DFT results

Compound	Space group	System	Theory	Remark	Result
ZrSi2	Cmcm	C49 structure, axes c < a < b, in shear on (100) along [001], other stresses relaxed	DFT (r2SCAN)	not checked against measurements; approximate; only a few wavevectors were tested	critical true stress σ_c (phonon instability occurs first) 13.2 GPa; engineering shear strain at which the crystal first becomes unstable 12.1 %
ZrN	Fm-3m	sheared along [1-10] on (110) with all other stress components relaxed to a constant 2 GPa hydrostatic tension, stress and strain in excess of their hydrostatic values	DFT (r2SCAN)	not checked against measurements; approximate; only a few wavevectors were tested	critical true stress σ_c (phonon instability occurs first) 21.6 GPa; engineering shear strain at which the crystal first becomes unstable 12.0 %
Al3Sc	Pm-3m	L12 structure, tension along [100] at a constant pressure of 8 GPa, other stresses relaxed, stress and strain taken relative to the hydrostatic state	DFT (r2SCAN)	not checked against measurements; approximate; only a few wavevectors were tested	critical true stress σ_c (phonon instability occurs first) 21.6 GPa; engineering strain at which the crystal first becomes unstable in tension 15.6 %
MgAl2O4	Fd-3m	spinel lattice, [11-2] shear in the (111) plane, with all other stresses relaxed	DFT (r2SCAN)	not checked against measurements; approximate; only a few wavevectors were tested	critical true stress σ_c (phonon instability occurs first) 14.6 GPa; engineering shear strain at which the crystal first becomes unstable 33.2 %
LiTaO3	R3c	isostructural with LiNbO3, stretched biaxially to equal strains in the (11-20) plane, thickness free to change	DFT (r2SCAN)	not checked against measurements; approximate; only a few wavevectors were tested	elastic-instability-limited theoretical strength (true stress) 13.6 GPa; biaxial ε_eng at instability onset 6.7 %